Calculated properties

deposition of solid NbSi2 by Nb(CH3O)5(g) + 2 SiCl4(g) + 3/2 H2(g) → NbSi2(s) + 5 HCHO(g) + 8 HCl(g) / ωB97M-V with measured sublimation enthalpies and rev-vdW-DF2's formation energy of the solid (remark: this method missed its lab check) / reaction enthalpy at 298 K: 11.98 eV
gaseous CoCp(CO)(SMe2)⁺, cation of: carbonyl(cyclopentadienyl)(dimethyl sulfide)cobalt / ωB97M-V//ωB97X-D3(BJ) / ground-state spin multiplicity: 2